Computed values

At the r²SCAN level, monoclinic F8Li2PbRu (C2/m, No. 12) shows an energy separation to the next valence band of the same spin of 0.57 eV.

At the r2SCAN+U level, CoTiTeO6 (P-31c) shows an energy separation to the next valence band of the same spin of 0.01 eV.

According to r2SCAN+rVV10, Na2MnHf2Se6 (C2/m) has an energy separation to the next valence band of the same spin of 0.08 eV.

At the r²SCAN level, monoclinic Ca2Cs2NpO6 (C2/m, No. 12) shows an energy separation to the next valence band of the same spin of 0.93 eV and an absolute energy difference between the majority- and minority-spin VBMs of 0.80 eV.

According to r2SCAN+U, triclinic AsBiMnO5 (P-1, No. 2) has an energy separation to the next valence band of the same spin of 0.29 eV.

According to r2SCAN+U, triclinic Bi2O24P6V3 (P1, No. 1) has an energy separation to the next valence band of the same spin of 0.54 eV and an absolute energy difference between the majority- and minority-spin VBMs of 1.26 eV.

At the r2SCAN+rVV10 level, orthorhombic LiNpRbS3 (Cmcm, No. 63) shows an energy separation to the next valence band of the same spin of 0.03 eV.

According to r2SCAN+U, tetragonal CrGaNiO4 (P4_122, No. 91) has an energy separation to the next valence band of the same spin of 0.00 eV.

According to r2SCAN+U, Ca2BiMnO6 (C2/m) has an energy separation to the next valence band of the same spin of 0.81 eV.

According to r2SCAN+rVV10, trigonal Br6CeSc (P-31m, No. 162) has an energy separation to the next valence band of the same spin of 1.61 eV and an absolute energy difference between the majority- and minority-spin VBMs of 1.63 eV.

According to r2SCAN+U, orthorhombic FeO8RuSr4 (Cmmm, No. 65) has an energy separation to the next valence band of the same spin of 0.14 eV.

According to r2SCAN+rVV10, Rb2HgPaCl6 (R3) has an energy separation to the next valence band of the same spin of 1.75 eV and an absolute energy difference between the majority- and minority-spin VBMs of 1.74 eV.